First-principles data

We ran DFT-r2SCAN on Ca3MgAu4 (P4/mmm) and found that its mean Bader charge (Ca) is 1.39 e, its mean Bader charge (Mg) is 1.58 e and its mean Bader charge (Au) is -1.44 e.
We ran DFT-r2SCAN on pyrochlore neodymium ruthenate and found that its mean Bader charge (Nd) is 2.23 e, its mean Bader charge (Ru) is 1.89 e and its mean Bader charge (O) is -1.17 e.
We ran DFT-r2SCAN on Sr2Ir2Ga3 (C2/m) and found that its mean Bader charge (Sr) is 1.33 e, its mean Bader charge (Ir) is -1.47 e and its mean Bader charge (Ga) is 0.09 e.
We ran DFT-r2SCAN on AgAl2 (P4/nmm) and found that its mean Bader charge (Ag) is -0.43 e and its mean Bader charge (Al) is 0.22 e.
When ScAl8 (I4/mmm) is calculated with DFT-r2SCAN, the mean Bader charge (Sc) is 1.27 e and the mean Bader charge (Al) is -0.16 e.
When Nb5Ir4Pt (P4/mmm) is calculated with DFT-r2SCAN, the mean Bader charge (Nb) is 1.20 e, the mean Bader charge (Ir) is -1.22 e and the mean Bader charge (Pt) is -1.13 e.
We ran DFT-r2SCAN on gold(I) sulfide (Au2S) (Pn-3m) and found that its mean Bader charge (Au) is 0.16 e and its mean Bader charge (S) is -0.32 e.
We ran r²SCAN+U on KAgPuBr5 (C2/c) and found that its mean Bader charge (K) is 0.88 e, its mean Bader charge (Ag) is 0.51 e, its mean Bader charge (Pu) is 1.95 e and its mean Bader charge (Br) is -0.67 e.
We ran r²SCAN+U on TlMo6O17 (P-3m1) and found that its mean Bader charge (Tl) is 0.87 e, its mean Bader charge (Mo) is 2.76 e and its mean Bader charge (O) is -1.03 e.
When PbPaWO6 (P-31c) is calculated with DFT-r2SCAN, the mean Bader charge (Pb) is 1.52 e, the mean Bader charge (Pa) is 2.90 e, the mean Bader charge (W) is 2.83 e and the mean Bader charge (O) is -1.21 e.
We ran DFT-r2SCAN on V12RhGe3 (Pmmm) and found that its mean Bader charge (V) is 0.51 e, its mean Bader charge (Rh) is -1.98 e and its mean Bader charge (Ge) is -1.40 e.
When LaZn3N3 (P63/mmc) is calculated with DFT-r2SCAN, the mean Bader charge (La) is 1.78 e, the mean Bader charge (Zn) is 1.00 e and the mean Bader charge (N) is -1.60 e.
We ran DFT-r2SCAN on Cs2I3O8(IO3) (P63) and found that its mean Bader charge (Cs) is 0.92 e, its mean Bader charge (I) is 2.67 e and its mean Bader charge (O) is -1.14 e.
We ran DFT-r2SCAN on La2PtAu3Zn4 (P-4m2) and found that its mean Bader charge (La) is 1.68 e, its mean Bader charge (Pt) is -1.10 e, its mean Bader charge (Au) is -1.11 e and its mean Bader charge (Zn) is 0.27 e.
When VW3B4 (Pmm2) is calculated with DFT-r2SCAN, the mean Bader charge (V) is 1.18 e, the mean Bader charge (W) is 0.76 e and the mean Bader charge (B) is -0.86 e.
We ran r²SCAN+rVV10 on BaIn2Te2S2 (Cccm) and found that its mean Bader charge (Ba) is 1.50 e, its mean Bader charge (In) is 1.08 e, its mean Bader charge (Te) is -0.78 e and its mean Bader charge (S) is -1.05 e.
We ran r²SCAN+rVV10 on C18H8N4Se2Te2 (P-1) and found that its mean Bader charge (C) is 0.09 e, its mean Bader charge (H) is 0.12 e, its mean Bader charge (N) is -1.31 e, its mean Bader charge (Te) is 0.88 e and its mean Bader charge (Se) is 0.44 e.
When Pd8AuSn6 (R-3) is calculated with DFT-r2SCAN, the mean Bader charge (Pd) is -0.47 e, the mean Bader charge (Au) is -0.34 e and the mean Bader charge (Sn) is 0.68 e.
When MoFeAs2 (Pmc21) is calculated with DFT-r2SCAN, the mean Bader charge (Mo) is 0.71 e, the mean Bader charge (Fe) is 0.50 e and the mean Bader charge (As) is -0.60 e.
When K5MnCl8 (Cmmm) is calculated with r²SCAN+U+rVV10, the mean Bader charge (K) is 0.86 e, the mean Bader charge (Mn) is 1.63 e and the mean Bader charge (Cl) is -0.74 e.
When Ca4Sb3 (I-43d) is calculated with r²SCAN+rVV10, the mean Bader charge (Ca) is 1.38 e and the mean Bader charge (Sb) is -1.84 e.
When Tl4AtCl3 (Cmmm) is calculated with r²SCAN+rVV10, the mean Bader charge (Tl) is 0.67 e, the mean Bader charge (At) is -0.48 e and the mean Bader charge (Cl) is -0.74 e.
When PdPtGe2 (Pmc21) is calculated with DFT-r2SCAN, the mean Bader charge (Pd) is -0.33 e, the mean Bader charge (Pt) is -0.67 e and the mean Bader charge (Ge) is 0.50 e.
We ran r²SCAN+rVV10 on CsTlZn2Cl6 (C2/c) and found that its mean Bader charge (Cs) is 0.89 e, its mean Bader charge (Tl) is 0.76 e, its mean Bader charge (Zn) is 1.18 e and its mean Bader charge (Cl) is -0.67 e.